Computed values

Ti adsorbed on free-standing monolayer 1T-PtSe2
functional: rev-vdW-DF2
remark: the same atoms are lower as another defect; such values missed their lab check
charge-state transition level (+/0) referenced to the VBM: 0.03 eV
charge-state transition level (+/0) under the CBM: 1.27 eV
(+1/0) transition level referenced to vacuum: -5.83 eV
charge-state transition level (0/−) referenced to the VBM: 1.92 eV
charge-state transition level (0/−) under the CBM: -0.62 eV
(0/-1) transition level referenced to vacuum: -3.94 eV

2H-WSe2 (space group P63/mmc), Er on W's site
functional: HSE06
remark: the carriers may be the host's own; not checked against measurements; 4f levels left out
charge-state transition level (0/−) referenced to the VBM: 0.42 eV
charge-state transition level (0/−) under the CBM: 1.10 eV
charge-state transition level (−/2−) referenced to the VBM: 0.84 eV
charge-state transition level (−/2−) under the CBM: 0.67 eV

Bi monovacancy in a free-standing BiOCl monolayer
functional: rev-vdW-DF2
remark: the same atoms are lower as another defect; its spin or shape changed in this method; such values missed their lab check
charge-state transition level (0/−) referenced to the VBM: 0.31 eV
charge-state transition level (0/−) under the CBM: 2.45 eV
(0/-1) transition level referenced to vacuum: -7.35 eV

sinoite (Si2ON2), interstitial B atom
functional: G0W0@r²SCAN + r²SCAN relaxation energies
remark: a lower state may be missing; the host's gap may be too narrow; not converged with the cell's size; not checked against measurements
charge-state transition level (+/0) referenced to the VBM: 2.92 eV
charge-state transition level (0/−) referenced to the VBM: 3.89 eV
charge-state transition level (−/2−) referenced to the VBM: 6.20 eV

MgO, Cr-for-Mg substitution, most favourable atomic arrangement for each defect charge
functional: r2SCAN
remark: not checked against measurements
charge-state transition level (2+/+) referenced to the VBM: 0.18 eV
pressure coefficient of the energy separation from the VBM up to the (+2/+1) level: -12 meV/GPa
pressure coefficient of the energy separation from the (+2/+1) level up to the CBM: 73 meV/GPa

ZrO2 (space group P4_2/nmc), Mn-for-Zr substitution
functional: G0W0@r²SCAN + r²SCAN relaxation energies
remark: less sure for a partly filled d or f shell; a charge may not be stable; the host's gap may be too narrow; a doubtful quasiparticle; not converged with the cell's size; not checked against measurements
charge-state transition level (3+/2+) referenced to the VBM: 0.69 eV

4H-SiC (space group P6_3mc), Ag-for-Si substitution, most favourable atomic arrangement for each defect charge
functional: r2SCAN
remark: the spin is unsure; not checked against measurements
charge-state transition level (0/−) referenced to the VBM: 1.17 eV
pressure coefficient of the energy separation from the VBM up to the (0/-1) level: 3 meV/GPa
pressure coefficient of the energy separation from the (0/-1) level up to the CBM: -1 meV/GPa

YAG (Y3Al5O12) (space group Ia-3d), Ti-for-Y substitution
functional: HSE06
remark: less sure for a partly filled d or f shell; the host's gap may be too narrow; this method missed its lab check
charge-state transition level (+/0) referenced to the VBM: 2.96 eV
charge-state transition level (+/0) under the CBM: 3.34 eV
charge-state transition level (0/−) referenced to the VBM: 4.95 eV
charge-state transition level (0/−) under the CBM: 1.35 eV

CuAu-type InGaAs2, Ru-for-Ga substitution, chemically ordered alloy, most stable configuration at every charge state
functional: HSE06
remark: not checked against measurements
charge-state transition level (+/0) referenced to the VBM: 0.52 eV
pressure coefficient of the energy separation from the VBM up to the (+1/0) level: -8 meV/GPa
pressure coefficient of the energy separation from the (+1/0) level up to the CBM: 111 meV/GPa

β-Ga2O3, Br-for-O substitution, 4i site, CN = 3 (Ga), mean d = 1.91 Å
functional: DD-RSH-CAM
remark: the carriers may be the host's own; a charge may not be stable; the host's gap may be too wide; this method missed its lab check
charge-state transition level (2+/+) referenced to the VBM: 0.83 eV
charge-state transition level (2+/+) under the CBM: 4.91 eV

Re-on-Zr defect in suspended monolayer β-ZrNCl
functional: r²SCAN+rVV10 + SOC
remark: depends on the cell's size; such values missed their lab check
charge-state transition level (−/2−) referenced to the VBM: 3.42 eV
charge-state transition level (−/2−) under the CBM: -1.22 eV
(-1/-2) transition level referenced to vacuum: -3.53 eV

a vacancy of S in free-standing monolayer SnS (puckered)
functional: dielectric-dependent range-separated hybrid r²SCAN
remark: such values missed their lab check
charge-state transition level (+/0) referenced to the VBM: 1.24 eV
charge-state transition level (+/0) under the CBM: 1.84 eV
(+1/0) transition level referenced to vacuum: -4.43 eV
charge-state transition level (0/−) referenced to the VBM: 2.25 eV
charge-state transition level (0/−) under the CBM: 0.84 eV
(0/-1) transition level referenced to vacuum: -3.42 eV

Li interstitial inside the layer of free-standing monolayer 2H-MoSe2
functional: dielectric-dependent range-separated hybrid r²SCAN
remark: the defect holds the carrier little better than the perfect sheet does; the same atoms are lower as another defect; such values missed their lab check
charge-state transition level (−/2−) referenced to the VBM: 2.57 eV
charge-state transition level (−/2−) under the CBM: -0.13 eV
(-1/-2) transition level referenced to vacuum: -3.42 eV

α-GeTe, Nb-for-Ge substitution
functional: r²SCAN+rVV10 with HSE06 band edges
remark: spin-orbit coupling matters here, and is left out; less sure for a partly filled d or f shell; a charge may not be stable; this method missed its lab check
charge-state transition level (2+/+) referenced to the VBM: 0.05 eV
charge-state transition level (2+/+) under the CBM: 0.67 eV
charge-state transition level (+/0) referenced to the VBM: 0.22 eV
charge-state transition level (+/0) under the CBM: 0.50 eV

O interstitial in amorphous In-Zn-O (In:Zn = 1:1), at a site where it rests at charge 0 as a peroxide ion, with O bonded to Zn at 2.01 Å, Zn at 2.09 Å, In at 2.22 Å, and O bonded to In at 2.15 Å, In at 2.46 Å
functional: r2SCAN
remark: a learned potential made the glass; not checked against measurements, and a related check on crystals missed; one site in one model
charge-state transition level (0/2−) referenced to the VBM: 0.25 eV

rutile GeO2, As-for-Ge substitution, most favourable atomic arrangement for each defect charge
functional: HSE06
remark: not checked against measurements
charge-state transition level (+/−) referenced to the VBM: 3.66 eV
pressure coefficient of the energy separation from the VBM up to the (+1/-1) level: 37 meV/GPa
pressure coefficient of the energy separation from the (+1/-1) level up to the CBM: 16 meV/GPa

Ni adsorbed on free-standing single-layer GaSe
functional: HSE06
remark: the same atoms are lower as another defect; such values missed their lab check
charge-state transition level (+/0) referenced to the VBM: 1.50 eV
charge-state transition level (+/0) under the CBM: 1.35 eV
(+1/0) transition level referenced to vacuum: -4.81 eV
charge-state transition level (0/−) referenced to the VBM: 2.14 eV
charge-state transition level (0/−) under the CBM: 0.71 eV
(0/-1) transition level referenced to vacuum: -4.17 eV

cubic Y2O3, interstitial Ta atom
functional: G0W0@r²SCAN + r²SCAN relaxation energies
remark: a lower state may be missing; spin-orbit coupling matters here, and is left out; less sure for a partly filled d or f shell; the host's gap may be too narrow; not converged with the cell's size; not checked against measurements
charge-state transition level (0/−) referenced to the VBM: 5.36 eV

beta-Si3N4, Pd-for-Si substitution, total magnetization (μB): 3 for q = -1, 2 for q = -2
functional: DD-r²SCAN
remark: the spin is unsure
charge-state transition level (−/2−) referenced to the VBM: 3.16 eV
charge-state transition level (−/2−) under the CBM: 3.79 eV

monoclinic HfO2, Pd-for-Hf substitution, net spin moment: 1 μB for charge -1, 0 μB for charge -2, metastable defect configuration for charge -2
functional: r2SCAN
remark: a lower electronic state was found; this method missed its lab check
charge-state transition level (−/2−) referenced to the VBM: 2.82 eV
charge-state transition level (−/2−) under the CBM: 1.77 eV

ZnO, N-for-O substitution, most favourable atomic arrangement for each defect charge
functional: DD-r²SCAN
remark: not checked against measurements
charge-state transition level (0/−) referenced to the VBM: 1.95 eV
pressure coefficient of the energy separation from the VBM up to the (0/-1) level: -4 meV/GPa
pressure coefficient of the energy separation from the (0/-1) level up to the CBM: 19 meV/GPa
experiment: ZnO (P63mc): defect level above the valence band 180 meV (for N, acceptor, photoluminescence)

cubic diamond (C), nitrogen–vacancy centre, most favourable atomic arrangement for each defect charge
functional: HSE06
charge-state transition level (+/0) referenced to the VBM: 0.87 eV
pressure coefficient of the energy separation from the VBM up to the (+1/0) level: 3 meV/GPa
pressure coefficient of the energy separation from the (+1/0) level up to the CBM: 2 meV/GPa

ZrSiO4 (space group I4_1/amd), Gd-for-Si substitution
functional: HSE06
remark: the carriers may be the host's own; a charge may not be stable; the host's gap may be too narrow; not checked against measurements; 4f levels left out
charge-state transition level (3+/2+) referenced to the VBM: 0.33 eV
charge-state transition level (3+/2+) under the CBM: 6.11 eV

GaN, complex of a F-for-N substitution and a B-for-Ga substitution, most favourable atomic arrangement for each defect charge
functional: r2SCAN
remark: its two charges lie on unlike sites or axes; not checked against measurements
charge-state transition level (2+/0) referenced to the VBM: 2.15 eV
pressure coefficient of the energy separation from the VBM up to the (+2/0) level: -11 meV/GPa
pressure coefficient of the energy separation from the (+2/0) level up to the CBM: 46 meV/GPa